compound & space group & system & theory & remark & isotropic ¹⁷⁷Hf hyperfine coupling a [MHz] & axial ¹⁷⁷Hf hyperfine coupling b (A∥ = a + 2b) [MHz] \\
\hline
hafnium oxide & #29 & La-for-Hf substitution adjacent to a Zr-for-Hf substitution, charge 0, spin 1/2, about C1 symmetry, nucleus: Hf with 7 O at 2.03 to 2.26 Å, 4.01 Å from the atom with the most spin & r2SCAN on HSE06 geometries & a lower, rearranged state exists; the electron may be partly the host's own; the isotropic part lacks core polarization & 10.3 & 5.05 \\
HZO & #7 & F-for-O substitution adjacent to an Y-for-Hf substitution, polar orthorhombic phase, Hf and Zr in alternate (001) planes, charge -1, spin 1/2, on the O site with 1 Hf and 2 Zr at a mean 2.11 Å, about C1 symmetry, nucleus: Hf with 7 O at 2.06 to 2.23 Å, 3.39 Å from the atom with the most spin & PBEsol on HSE06 geometries & hardly checked against measurements for such a metal; this charge is never the stable one; the isotropic part lacks core polarization & 26.1 & -0.97 \\